1. Ba3PdSb2 (Pnma), vacant Sb site: the study of a defect in HSE06 (with r²SCAN+rVV10's lattice and size correction) depth of the deepest Sb vacancy level from the nearest band edge (HSE06) 0.29 eV
2. hexagonal antiperovskite Ba3SbN (P63/mmc), Sb vacancy: the study of a defect in HSE06 (with r²SCAN+rVV10's lattice and size correction) depth of the deepest Sb vacancy level from the nearest band edge (HSE06) 0.59 eV